compound & space group & method & remark & result & measured \\
\hline
Na$_{2}$Al(OH)$_{4}$Cl & P4/nmm & r2SCAN meta-GGA & - & computed lowest direct bandgap 5.36 eV & - \\
Ba$_{2}$Cu$_{2}$RhF$_{12}$ & P$\bar{1}$ & r2SCAN meta-GGA & - & computed lowest direct bandgap 0.06 eV & - \\
RbBSe$_{3}$ & P2$_{1}$/c & r²SCAN+rVV10 & - & computed lowest direct bandgap 1.96 eV & - \\
Tb$_{2}$Cu(SO$_{4}$)$_{2}$(OH)$_{4}$ & P2$_{1}$/c & r2SCAN meta-GGA & 4f levels left out & computed lowest direct bandgap 2.10 eV & - \\
YScS3 & Pnma & r2SCAN meta-GGA & - & computed lowest direct bandgap 2.25 eV & - \\
Th2N2S & P-3m1 & r2SCAN meta-GGA & - & computed lowest direct bandgap 2.03 eV; computed band gap with SOC 1.68 eV & - \\
Zn$_{2}$TeS & P$\bar{4}$m2 & r2SCAN meta-GGA & - & computed lowest direct bandgap 1.42 eV; computed band gap with SOC 1.20 eV & ZnS0.5Te0.5 (alloy): band gap = 2.36 eV \\
Ba2YbNbO6 & Fm-3m & r2SCAN meta-GGA & - & computed lowest direct bandgap 1.05 eV; computed band gap with SOC 0.68 eV & - \\
scheelite-type praseodymium arsenate & - & r2SCAN meta-GGA & 4f levels left out & computed lowest direct bandgap 5.03 eV & - \\
nickel selenate (NiSeO$_{4}$) & Cmcm & r²SCAN+U & - & computed lowest direct bandgap 3.64 eV & - \\
Na$_{4}$NpO$_{5}$ & I4/m & r2SCAN meta-GGA & - & computed lowest direct bandgap 2.09 eV; computed band gap with SOC 1.66 eV & - \\
La$_{2}$CuP$_{2}$O & C2/m & r2SCAN meta-GGA & - & computed lowest direct bandgap 0.19 eV & - \\
SrCa(CO$_{3}$)$_{2}$ & Pmc2$_{1}$ & r2SCAN meta-GGA & - & computed lowest direct bandgap 5.54 eV & - \\
Zn$_{2}$Mn$_{3}$O$_{8}$ & C2/m & r²SCAN+U & - & computed lowest direct bandgap 1.81 eV & - \\
HgCd$_{2}$S$_{3}$ & Cmc2$_{1}$ & r²SCAN+rVV10 & - & computed lowest direct bandgap 0.99 eV; computed band gap with SOC 0.97 eV & - \\
tetragonal CsAuCl$_{3}$ perovskite & I4/mmm & r²SCAN+rVV10 & - & computed lowest direct bandgap 0.60 eV; computed band gap with SOC 0.53 eV & - \\